First-principles data

monoclinic HfTiMoSi6 (#3) by r2SCAN meta-GGA => lattice constant a 4.755 Å, lattice constant b 6.569 Å, lattice constant c 4.759 Å
hexagonal Pd2Ag7 (#189), In-for-Ag substitution (13-fold site), 1/21 substitution by r2SCAN meta-GGA => lattice constant a 7.876 Å, lattice constant c 2.857 Å, mean distance from the doped site to its 13 nearest neighbours 2.950 Å, change in volume per atom 0.813 %
La2Ni2Zn (C2/m) by DFT (PBEsol) => lattice constant a 6.915 Å, lattice constant b 8.366 Å, lattice constant c 4.323 Å, density 7.824 g/cm³, mean distance to the nearest neighbour 2.685 Å, mean distance from Ni to its 10 nearest neighbours 2.839 Å
monoclinic Y2Sc4O9 (#8) by HSE06 hybrid DFT => lattice constant a 13.52 Å, lattice constant b 3.279 Å, lattice constant c 8.166 Å
tetragonal ZrNi2Si2 (#139), Zn-for-Ni substitution, 1/10 substitution by r2SCAN meta-GGA => lattice constant a 3.746 Å, lattice constant c 9.768 Å, mean distance from the doped site to its 4 nearest neighbours 2.369 Å, change in volume per atom 1.077 %
Mo2VSe5Te, Al-for-Mo substitution (next to 4 Se and 2 Te) in a sheet, 1/6 substitution by r2SCAN meta-GGA => lattice constant a 3.345 Å, lattice constant b 17.77 Å, height between the outermost atoms 3.913 Å, mean distance from the doped site to its 6 nearest neighbours 2.691 Å, change in area per atom 0.834 %
monoclinic ScIn2Ga2N5 (#8) by HSE06 hybrid DFT => lattice constant a 11.10 Å, lattice constant b 3.360 Å, lattice constant c 8.285 Å, density 5.954 g/cm³, mean distance to the nearest neighbour 2.017 Å, β of the conventional cell 119.1 °
famatinite-type Cu3SbSe4, Ga-for-Sb substitution, 1/4 substitution by r2SCAN meta-GGA => lattice constant a 5.619 Å, lattice constant c 11.23 Å, mean distance from the doped site to its 4 nearest neighbours 2.433 Å, change in volume per atom -2.088 %
monoclinic Na2ThAg2Se4 (#12), Pb-for-Na substitution, 1/8 substitution by r2SCAN meta-GGA => lattice constant a 15.49 Å, lattice constant b 4.245 Å, lattice constant c 7.860 Å, mean distance from the doped site to its 6 nearest neighbours 3.175 Å, change in volume per atom 0.535 %
tetragonal Fe3PtNi3 (#107) by r2SCAN meta-GGA => lattice constant a 2.673 Å, lattice constant c 23.49 Å, density 10.66 g/cm³, mean distance to the nearest neighbour 2.485 Å, shortest distance between two atoms 2.420 Å
tetragonal AuInSn (#131), Mg-for-Sn substitution, 1/8 substitution by r2SCAN meta-GGA => lattice constant a 4.672 Å, lattice constant c 6.616 Å, mean distance from the doped site to its 4 nearest neighbours 2.820 Å, change in volume per atom -1.452 %
enargite-type Cu3PS4, Sb-for-S substitution (site 1 of 3), 1/16 substitution by r2SCAN meta-GGA => lattice constant a 7.220 Å, lattice constant b 6.392 Å, lattice constant c 6.107 Å, mean distance from the doped site to its 4 nearest neighbours 2.492 Å, change in volume per atom 2.775 %
trigonal ScIn3Al4N8 (#156) by r2SCAN meta-GGA => lattice constant a 3.313 Å, lattice constant c 21.56 Å
triclinic AgMnInTe3 (#1) by r2SCAN meta-GGA => lattice constant a 4.540 Å, lattice constant b 6.445 Å, lattice constant c 7.856 Å
orthorhombic TaFeAs (#62), Sc-for-Ta substitution, 1/8 substitution by r2SCAN meta-GGA => lattice constant a 6.265 Å, lattice constant b 3.751 Å, lattice constant c 7.036 Å, mean distance from the doped site to its 11 nearest neighbours 2.782 Å, change in volume per atom 0.816 %
trigonal CoCu (#156), Ni-for-Co substitution (site 5 of 7), with 14.3% nickel by DFT (PBEsol) => lattice constant a 2.474 Å, lattice constant c 28.70 Å, mean distance from the doped site to its 12 nearest neighbours 2.475 Å, change in volume per atom 0.030 %
tetragonal TiTa2NbC4 (#99), Sc-for-Ta substitution (site 1 of 2), 1/8 substitution by r2SCAN meta-GGA => lattice constant a 3.146 Å, lattice constant c 8.883 Å, mean distance from the doped site to its 6 nearest neighbours 2.254 Å, change in volume per atom 0.473 %
rhombohedral Sc2AsO (#166), Si-for-As substitution, 1/7 substitution by r2SCAN meta-GGA => lattice constant a 3.510 Å, lattice constant c 17.34 Å, mean distance from the doped site to its 6 nearest neighbours 2.585 Å, change in volume per atom 0.038 %
tetragonal TmBi2O4Cl (#123), S-for-Cl substitution, 1/4 substitution by DFT (PBEsol) => lattice constant a 3.809 Å, lattice constant c 8.759 Å, mean distance from the doped site to its 20 nearest neighbours 3.501 Å, change in volume per atom -1.712 %
tetragonal PdAsO4 (#109), Pb-for-As substitution, 1/6 substitution by r2SCAN meta-GGA => lattice constant a 6.560 Å, lattice constant c 6.029 Å, mean distance from the doped site to its 6 nearest neighbours 2.125 Å, change in volume per atom 2.658 %
cubic Bi4Si3O12 (#220), W-for-Bi substitution, 1/8 substitution by r2SCAN meta-GGA => lattice constant a 10.22 Å, mean distance from the doped site to its 3 nearest neighbours 2.022 Å, change in volume per atom -2.675 %
tetragonal Ba3Sr4 (#139), Ta-for-Sr substitution (next to 6 Ba and 8 Sr), 1/20 substitution by r2SCAN meta-GGA => lattice constant a 4.941 Å, lattice constant c 33.13 Å, mean distance from the doped site to its 14 nearest neighbours 4.233 Å, change in volume per atom -3.368 %
Ti5Mo3C2N2 (C2), P substituting for C (next to 3 Mo and 3 Ti), 1 in 6 by r2SCAN meta-GGA => lattice constant a 5.972 Å, lattice constant b 8.726 Å, lattice constant c 5.994 Å, mean distance from the doped site to its 6 nearest neighbours 2.279 Å, change in volume per atom 2.837 %
NbCo2 (Fd-3m), Sc substituting for Nb, 1 in 8 by DFT (PBEsol) => lattice constant a 6.659 Å, mean distance from the doped site to its 16 nearest neighbours 2.816 Å, change in volume per atom 0.587 %
orthorhombic Ta2WGe6 (#21), Ga-for-Ge substitution (next to 5 Ge, 2 Ta and 3 W), 1/24 substitution by r2SCAN meta-GGA => lattice constant a 4.911 Å, lattice constant b 8.582 Å, lattice constant c 6.706 Å, mean distance from the doped site to its 10 nearest neighbours 2.764 Å, change in volume per atom -0.048 %
tetragonal PtCu2Al (#123) by r2SCAN meta-GGA => lattice constant a 3.671 Å, lattice constant c 3.860 Å
tetragonal In5GaP4As2 (#115), Sb-for-P substitution (next to 4 In), 1/8 substitution by r2SCAN meta-GGA => lattice constant a 4.203 Å, lattice constant c 17.90 Å, mean distance from the doped site to its 4 nearest neighbours 2.754 Å, change in volume per atom 2.720 %
monoclinic SiTeI (#12), Se-for-Te substitution, with 16.7% selenium by r²SCAN+D3(BJ) => lattice constant a 15.05 Å, lattice constant b 3.867 Å, lattice constant c 7.989 Å, mean distance from the doped site to its 2 nearest neighbours 2.324 Å, change in volume per atom -1.872 %
rhombohedral Sc8Bi3AsTe4 (#166), Cl-for-Te substitution (site 1 of 2), 1/8 substitution by r2SCAN meta-GGA => lattice constant a 8.338 Å, lattice constant c 20.39 Å, mean distance from the doped site to its 6 nearest neighbours 3.310 Å, change in volume per atom 0.224 %
triclinic AgP2BiS6 (#2), Sb-for-Bi substitution, 1/4 substitution by r2SCAN meta-GGA => lattice constant a 6.443 Å, lattice constant b 7.403 Å, lattice constant c 9.831 Å, mean distance from the doped site to its 7 nearest neighbours 2.919 Å, change in volume per atom 0.667 %
Y2Rh4AlGe3 (P-4m2), Au substituting for Rh (site 1 of 3), 25% Au by r2SCAN meta-GGA => lattice constant a 4.125 Å, lattice constant c 10.54 Å, mean distance from the doped site to its 4 nearest neighbours 2.558 Å, change in volume per atom 2.646 %
hexagonal RuB (#187) by r2SCAN meta-GGA => lattice constant a 2.861 Å, lattice constant c 2.846 Å [experiment: a = 2.852, c = 2.855 Å (WC type)]